First-principles data

Within optB88-vdW//rev-vdW-DF2, the reaction SiH3SiH2SiH2* → SiH3SiH2* + SiH2* on Si-terminated NbSi2(10-12) (remark: not checked against measurements) is found to have a ΔE_rxn (species adsorbed separately) of -0.29 eV.
Within RPBE//rev-vdW-DF2, CF3 adsorbed on Co(0001) (remark: the same calculation in rev-vdW-DF2 missed its lab check) is found to have an E_f [HF(g)/CH4(g)/H2(g) reference] of 3.35 eV.